Calculated properties

crystal, space group, case, functional, surface energy σ [J m⁻²]
tetragonal TiLiO2, I41/amd, "(001) facet, 8.4 Å thick film", PBEsol, 0.92